Crystal & Space group & Case & Method & Formation energy [eV/atom] \\
\hline
SrNbVO6 & P-1 & - & DFT-r2SCAN & -2.94 \\
BeBrCl & Cmc2$_1$, no. 36 & - & rev-vdW-DF2 & -1.31 \\
Fe$_4$Pd & I4/mmm, no. 139 & - & DFT-r2SCAN & -0.04 \\
Ga$_6$Se & Pbcm, no. 57 & - & DFT-r2SCAN & -0.14 \\
V$_2$CuSn & C2/m, no. 12 & - & DFT-r2SCAN & -0.10 \\
CsBi5Fe6O17 & C2 & - & r²SCAN+rVV10 & -1.50 \\
Mn4NiRhGaSi & Pmm2 & - & DFT-r2SCAN & -0.39 \\
CsPaTe$_3$ & P6$_3$/mmc, no. 194 & spin-unpolarized & HSEsol & -1.09 \\
CuMnOSe & Pmmn & - & HSE06+D3 & -0.95 \\
Cu$_5$Si$_3$ & P2$_1$/m, no. 11 & - & DFT-r2SCAN & -0.01 \\
FePd$_2$Au & P4/mmm, no. 123 & - & DFT-r2SCAN & -0.16 \\
SrTi$_2$H$_6$ & P2$_1$/c, no. 14 & - & DFT-r2SCAN & -0.53 \\
Li$_2$IrTeSe$_5$ & P-1, no. 2 & - & DFT-HSE06 & -0.58 \\
Nb$_2$MoO$_6$ & Pbcn, no. 60 & - & DFT-r2SCAN & -2.57 \\
PdScAlTe5 & P2/m & - & r²SCAN+rVV10 & -0.61 \\
Cu$_3$CdSbS$_5$ & P6$_3$/mmc, no. 194 & - & r²SCAN+rVV10 & -0.20 \\
BeAl$_2$Sn$_2$N$_4$ & Pmc2$_1$, no. 26 & - & r²SCAN+rVV10 & -0.93 \\
Co$_3$TiS$_5$ & P-3m1, no. 164 & spin-unpolarized & r²SCAN+rVV10 & -0.81 \\
Cu$_3$CoFe$_8$O$_{16}$ & Pmna, no. 53 & - & DFT-r2SCAN & -1.41 \\
ScNi$_2$B & P6$_2$22, no. 180 & - & DFT-r2SCAN & -0.56 \\
ScRhTe$_3$ & Cm, no. 8 & spin-unpolarized & r²SCAN+rVV10 & -0.91 \\
sulfur dioxide & Aea2, no. 41 & - & r²SCAN+U+rVV10 & -1.10 \\
La$_4$Y$_2$O$_9$ & C2/m, no. 12 & - & DFT-r2SCAN & -3.73 \\
GeIr$_2$O$_6$ & P-42$_1$m, no. 113 & - & DFT-r2SCAN & -1.23 \\